compound; space group; case; theory; remark; result
amorphous In-Ga-Zn oxide (In:Ga:Zn = 5:1:6); -; "O atom (bonded to 2 In and 1 Zn; 2.61 Å from the defect) at an O vacancy with one H 2.7 Å away (charge -1; as H on metal; the missing O was bonded to 1 In, 1 Ga and 1 Zn; the metals nearest to the vacant site are Ga at 1.6 Å, Zn at 1.7 Å, In at 2.3 Å, Zn at 3.2 Å and Zn at 3.7 Å)"; r²SCAN; "not checked against measurements; a learned potential made the glass; it may ionize in a larger cell; metals trap two of the electrons, and in HSE06 such forms are almost never as stable as charge +1; without the cell's charged background, about 0.2 eV higher per unit of positive charge; with the core hole its sign may differ"; "initial-state O 1s core-level binding energy shift relative to the O average in the defect-free film -0.60 eV; initial-state ΔBE(O 1s) vs. the same atom without the defect -0.40 eV"
Al3Ir; P63/mmc; unsupported (11-20) film with a thickness of 1.07 nm, made, number of atomic layers N = 5; r²SCAN; this method missed its lab check on elements' work functions; work function 4.64 eV
structurally distorted (100)-oriented cubic TaN with a bare surface; -; "N atom (bonded to 2 C and W, and to Ta of the surface; one of 2 alike) of intact adsorbed W(NtBu)2(NMe2)2, surface coverage 0.65 nm⁻²"; PBEsol ΔSCF on r2SCAN+rVV10 geometries; "not checked against measurements; the thin slab distorts; the surface is metastable, as it has a lower form; the slab is probably too thin, so it may be 0.4 eV off; at best metastable, as a reacted form is lower; a bond of the surface opens"; core-level N 1s binding-energy shift (relative to N bonded to 2 C and W in gaseous W(NtBu)2(NMe2)2, after adding the adsorbate-free surface's work function) -0.88 eV
rhombohedral Bi2Se3; -; Si substitutional on Bi (Si_Bi); r2SCAN+rVV10; -; "shortest Si–Se separation, defect charge +1 2.30 Å; distance of the Si atom from the lattice site, charge +1 0.72 Å"
amorphous In-Ga-O with In:Ga = 3:1; -; "O atom (bonded to 2 In and 1 Ga; 3.91 Å from the defect) at interstitial H (charge -1; as H on metal; nearest metals In at 1.8 Å, In at 2.1 Å, In at 2.8 Å, In at 2.9 Å and In at 3.5 Å)"; r²SCAN; "not checked against measurements; a learned potential made the glass; usually not the lowest form at this charge; without the cell's charged background, about 0.2 eV higher per unit of positive charge; with the core hole its sign may differ"; "initial-state O 1s core-level binding energy shift relative to the O average in the defect-free film -0.11 eV; initial-state ΔBE(O 1s) vs. the same atom without the defect -0.10 eV"
bare Ge(100), with buckled dimers (p(2×2)); -; "reaction WF5* → WF4* + F* (further dissociation; following WF6 → WF5* + F*; the grafted W is bonded to one Ge of the surface), 1.28 nm² cell"; RPBE//r2SCAN+rVV10; not checked against measurements; "reaction energy 0.06 eV; reaction energy for forming the product at the most favorable site found 0.50 eV"
atomic O adsorbed on Rh(111) precovered with 11.9 F per nm²; -; 1.01 nm² cell; rev-vdW-DF2; -; "Bader charge on the adsorbate (net) -0.62 e; Δφ on adsorption 0.20 eV; top harmonic vibrational frequency of the adsorbed species 516 cm⁻¹"
amorphous Ga-Zn-O with Ga:Zn = 2:1; -; "O atom (neighbours Ga at 1.83 Å (which has 3 O), Ga at 1.98 Å (5 O), Ga at 2.07 Å (5 O); 2.87 Å from the defect) at an O vacancy (charge 0; the missing O was bonded to 2 Ga and 1 Zn; nearest metals Ga at 1.5 Å, Ga at 1.6 Å, Zn at 1.6 Å, Zn at 3.7 Å and Ga at 3.8 Å), broadened by 1 eV, energy scale aligned to the experimental peak of ZnO"; r2SCAN with a full core hole; "not checked against measurements; a learned potential made the glass"; "σ_peak (O K-edge absorption, 1st of 2 peaks) 0.82 Mb; σ_abs at O K-edge peak 2 of 2 1.11 Mb"
O dangling bond (backed by one Si) with F in place of the O near the interface of SiO2 on Si0.75Ge0.25(001) strained to Si; -; 5.4 Å from interface 1 on the amorphous SiO2 side; HSE; "one site in one model; shallow levels aren't counted"; stable charge state for E_F from E_V to E_C in Si0.75Ge0.25 0.00 e
gaseous IO2; -; name: iodine dioxide; binary-encounter-Bethe (BEB) theory on G0W0 levels//ωB97X-D3(BJ); not checked against measurements; "σ_ion (total, electron impact, 12 eV) 0.181 Å²; σ_ion (total, electron impact, 15 eV) 0.926 Å²; σ_ion (total, electron impact, 20 eV) 2.61 Å²; σ_ion (total, electron impact, 30 eV) 4.96 Å²; σ_ion (total, electron impact, 50 eV) 7.08 Å²; σ_ion (total, electron impact, 70 eV) 7.66 Å²"
amorphous Ga-Zn-O with Ga:Zn = 1:5; -; "O atom (bonded to 1 Ga and 2 Zn; 2.79 Å from the defect) at an O vacancy (charge +2; the missing O was bonded to 1 Ga and 3 Zn; nearest metals Zn at 2.3 Å, Zn at 2.4 Å, Zn at 2.5 Å, Ga at 3.1 Å and Zn at 3.4 Å)"; HSE06 on r2SCAN geometries; "such values missed their lab check; a learned potential made the glass; includes a lasting rearrangement of the glass"; ¹⁷O QCC (C_Q) 6.02 MHz
originally adsorbate-free Si(100) with buckled dimer rows in p(2×2) order, with 10.2 I nm⁻² added by adsorption; -; reaction 1/2 I2(g) → I(surface), lateral cell area of 1.18 nm²; HSE06//r2SCAN+rVV10; "r2SCAN+rVV10 missed its lab check on metals; a rebuilt layer, which a real surface needn't reach"; "mean energy change of the reaction on going from zero to this coverage -1.04 eV; mean reaction energy between 8.5 nm⁻² and this coverage -0.31 eV"
H3PO4-induced Si–O bond scission in Si(CH3)(OH)2–OSiH3 (low-k OSG cluster model) in water; -; 1 additional explicit water molecule(s), etchant 1 mol/L, associative pathway; PBE0-D3(BJ)/SMD//B3LYP-D4; "this method missed its lab check; the change with temperature is unreliable"; "log10 of the reaction rate per bond in 1/s from the Eyring equation at 80 °C with 1 M etchant -2.0; log10 of the reaction rate per bond in 1/s from the Eyring equation at 160 °C with 1 M etchant -1.0"
single Sc atom on suspended single-layer 1T-PtS2 with one V_S in the top face; -; -; HSE06+rVV10 on r2SCAN+rVV10 geometries; "not checked against measurements; at its deepest site the atom has taken the place of one Pt, which it pushed off; a lower state that displaces an atom of the sheet isn't counted"; ΔE‡ for passage through the sheet from the most stable site 1.92 eV
gas-phase dissociation GeCl2(OEt) → GeCl(OEt) + Cl; -; -; CCSD(T)//ωB97X-D3(BJ); not checked against measurements; BDE(0 K) 1.78 eV
clean Ti(0001) surface; -; "C atom (in C5HF4O2; bonded to H and 2 C, and to 2 Ti of the surface) of reacted hexafluoroacetylacetone (enol) (split into C5HF4O2 (on Ti), 2 × F (on Ti) and H (on Ti)), surface coverage 0.84 nm⁻²"; PBEsol ΔSCF on r2SCAN+rVV10 geometries; "not checked against measurements; other products may be lower"; core-level C 1s binding-energy shift (relative to C bonded to H and 2 C in gaseous Hhfac, after adding the adsorbate-free surface's work function) -2.53 eV